First-principles data

Cl3 Sc2 in No. 12 was studied in r2SCAN+rVV10, where its hole mass along an axis tilted 21° from [101] equals 2.1 m₀, its b-axis hole mass m<sub>h</sub>,b equals 3.8 m₀ and its hole mass along an axis tilted 8° from [10−1] equals 24 m₀.
Within r2SCAN, Ca5 O6 Zn1 in No. 12 is found to have a number of 3d electrons per zinc atom in filled states of 10, a centre of gravity of the occupied Zn 3d states with respect to the top of the valence band of -4.46 eV, a number of 2p electrons per oxygen atom in filled states of 5.4 and a centre of gravity of the occupied O 2p states with respect to the top of the valence band of -1.10 eV.